Calculated properties

## lanthanum and tungsten co-doped ZrO2, monoclinic P21/c polymorph, 6.25% and 3.12% of cation sites respectively, fully relaxed Zr29La2WO64 supercell, one special quasi-random structure
HSE06 on r2SCAN+rVV10 geometries results
remark: not checked against measurements
calculated bandgap energy (counting any defect levels): 4.01 eV

## intermediate of the gas-phase ligand exchange Ni(acac)2 + Al(CH3)3 → Ni(acac)(CH3) + Al(acac)(CH3)2, triplet, with both the old and the new bonds; acac: acetylacetonate
ωB97X-D3(BJ) results
Ni–O distance (bond broken in the reaction): 2.01 Å
bond order (Mayer) of the Ni–O bond broken on going from reactants to products: 0.70
Al–C distance (bond broken in the reaction): 2.05 Å
bond order (Mayer) of the Al–C bond broken on going from reactants to products: 0.78
d(Ni–C) for the bond formed by the reaction: 2.30 Å
Ni–C Mayer BO (bond made in the reaction): 0.37

## Ti3SiC2 (titanium silicocarbide) (space group P6_3/mmc, no. 194), vacancy-mediated osmium diffusion, replacing silicon, with a silicon-site vacancy as its partner
DFT (r2SCAN) results
remark: not checked against measurements; the host rearranges differently round the pair and the lone vacancy
binding energy of the solute–vacancy pair (positive values mean binding): 0.02 eV

## InGaZnO4 (space group P2/m), Sb on Ga's site, Ga and Zn ordered in rows, charge 0, atom: O with 1 Sb at 2.02 Å, 2 Zn at 2.02 Å and 1 Ga at 2.30 Å, 2.0 Å from the defect
PBEsol ΔSCF on r2SCAN geometries results
remark: such values missed their lab check
O 1s XPS chemical shift vs. the equivalent site in the defect-free crystal: 0.02 eV
ΔEB(O 1s) relative to the perfect-crystal O site average: 0.12 eV

## Si(100)-(2×1), with one NH2 and one H on each dimer, and every NH2 on the same side of the row, C atom (in C5H2F6O2; bonded to H and 2 C) of reacted hexafluoroacetylacetone (enol) (inserted into a surface Si-Si bond), coverage 0.85 per nm²
HSE06 ΔSCF on r2SCAN+rVV10 geometries results
remark: its lab check passed, but had no case like this; other products may be lower
C 1s binding energy (referenced to the vacuum level of the adsorbate-free surface, calibrated to one measured line): 289.20 eV

## C (carbon) (space group Fd-3m, no. 227), Cu_i defect, charge state q = 0, spin S = 1/2
DFT (r2SCAN) results
remark: rough, as its electronic state depends on the k-points; rough, as an atom is too loosely held to be harmonic; the force constants are rough
spring constant along the Cu–C axis for each of the 2 nearest C atoms: 27.9 eV/Å²
k_stretch(Cu–C) for the 3rd–4th nearest C: 17.8 eV/Å²
k_stretch(Cu–C) for the 5th nearest C: 14.8 eV/Å²
k_stretch(Cu–C) for the 6th nearest C: 13.9 eV/Å²

## (111)-oriented TiN with one NH on every N site of the next growth layer, Cl atom (in Cl3Zr; bonded to Zr; accepting an H bond from N; one of 3 alike) of the adsorbed product of the step N-H* + ZrCl4 → N-ZrCl3* + HCl, surface concentration Γ = 1.08 nm⁻²
r2SCAN on r2SCAN+rVV10 geometries results
remark: an idealized termination; the product may have lower forms
net Bader charge of the chlorine atom in the ground state: -0.66 e
Q_Bader of Cl (final state, incl. core-hole charge): 0.02 e
adsorbate's uptake of Bader electrons in response to core ionisation (overstates the charge transfer): 0.49
full span of initial-state Cl 2p3/2 XPS shifts within the set of like atoms (highest − lowest): 0.31 eV

## α-cristobalite SiO2(101) slab bearing 4.9 single silanols (≡Si-OH) per square nanometer of surface, band of the O-H stretch of OH bonded to Hf (the 2nd highest in wavenumber of 3 such; one mode per cell) at the reacting site before the step Hf-O-H* + InMe3 → Hf-O-InMe2* + CH4 (earlier: HfCl4 binds at O-H and loses Cl as HCl, then H2O replaces the grafted group's Cl with OH, releasing HCl (three times)), in-plane cell area of 1.6 nm²
DFT (PBEsol) results
remark: not checked against measurements; rough, from few k-points
per-cell infrared absorption intensity summed over x and y in the surface plane: 140 km/mol